Q: What does r2SCAN give for Sc4Ru2PdZn (space group R-3m)?
A: The colour CIELAB (L*) is 74, the colour CIELAB (a*) is 3, the colour CIELAB (b*) is 5 and the colour CIELAB (C*) is 6.

Q: What does r2SCAN give for Y4Ni3C5 (space group C2/m)?
A: The colour CIELAB (L*) is 71, the colour CIELAB (a*) is 2, the colour CIELAB (b*) is 4 and the colour CIELAB (C*) is 5.